Crystal & System & Method & Remark & Base-10 logarithm of the desorption rate constant in s⁻¹ at 200 °C & Base-10 logarithm of the desorption rate constant in s⁻¹ at 300 °C & Base-10 logarithm of the desorption rate constant in s⁻¹ at 400 °C \\
\hline
dmbd adsorbed on Ru(10-11) & dmbd: 2,3-dimethylbutadiene & detailed balance with unit sticking on r²SCAN+rVV10//rev-vdW-DF2 & the same calculation in rev-vdW-DF2 missed its lab check on binding energies & -14.9 & -9.1 & -5.0 \\
Mo(111) with adsorbed Al(CH$_{3}$)$_{3}$ & - & detailed balance with unit sticking on optB88-vdW//rev-vdW-DF2 & the same calculation in rev-vdW-DF2 missed its lab check on binding energies; some starts fell apart, so it may be short-lived & -11.6 & -6.2 & -2.5 \\
CF3CHO adsorbed on Rh(211) & - & detailed balance with unit sticking on optB88-vdW//rev-vdW-DF2 & the same calculation in rev-vdW-DF2 missed its lab check on binding energies & 1.0 & 3.9 & 5.9 \\
chd adsorbed on Si/Ti-terminated C54-TiSi2(131) (axes a < b < c) & chd: 1,3-cyclohexadiene & detailed balance with unit sticking on optB88-vdW//rev-vdW-DF2 & the same calculation in rev-vdW-DF2 missed its lab check on binding energies & -0.8 & 2.5 & 4.7 \\